Computed values

crystal & space group & method & result \\
\hline
ErNaSi₂O₆ & #15 & r²SCAN & volume 12.3 Å³ per atom \\
PuPtIn & P-62m & r²SCAN & theoretical band gap with spin-orbit coupling 0.00 eV \\